compound; space group; system; method; result
trigonal W2Mo2S5Se3; P3m1, no. 156; point defect Cl_S (site 4 of 5), sublattice concentration 1/15; SevenNet-l3i5+D3(BJ) (machine-learned potential); substitution energy 0.5 eV
monoclinic tin silicide (SnSi13); Cm, no. 8; neutral point defect Sn_Si (site 4 of 13), 42-atom simulation cell, Sn-rich chemical potentials; PET-OMat-S (machine-learned potential); defect formation energy 0.6 eV
orthorhombic GaAl2BN4; Aem2, no. 39; -; MACE-MPA-0 (machine-learned potential); energy of formation -1.0 eV per atom
LuLaTe6; -; sheet, under +2.4% of biaxial strain in its plane; GGA-PBEsol; work function 5.1 eV